1. breakup of surface-bound CH3OH into adsorbed CH3 and OH fragments on the (211) face of rhodium already carrying 2.8 CH2CHCH2 per square nanometer, 1.07 nm² cell: rev-vdW-DF2 (remark: this method missed its lab check on clean surfaces' barriers) reaction barrier measured from the adsorbed reactant 1.74 eV, reverse Ea relative to isolated adsorbed products 2.09 eV, transition-state energy relative to the gas-phase reactant 1.12 eV, transition-state energy relative to that on the clean surface, both referenced to the gas phase 0.57 eV